Calculated properties

Si: the Si(001) surface with 1 Cl, 1 P, 1 Si and 2 H added, structure 59d593
functional: PBEsol
energy relative to the starting structure: -3.70 eV